First-principles data

| Formula | Space group | Case | Functional | Result |
|---|---|---|---|---|
| Zr3V2CN4 | P3m1, No. 156 | - | HLE17 | density of states within about 0.2 eV of the Fermi energy 0.290 states/eV per atom; spin polarisation near the Fermi level 2.80 %; largest single-site spin moment (m_max) 0.974 μ_B |
| ScTi2N2 | Immm | - | HSE | density of states within about 0.2 eV of the Fermi energy 0.394 states/eV per atom |
| tantalum(IV) carbide | Cmcm, No. 63 | - | WC | density of states within about 0.2 eV of the Fermi energy 0.270 states/eV per atom; mean magnitude of the group velocity on the Fermi surface 7.140 10⁵ m/s |
| ZrRh2Zn | Fm-3m, No. 225 | at the lattice parameters of TiRh2Zn | HSEsol+SOC | density of states within about 0.2 eV of the Fermi energy 0.107 states/eV per atom |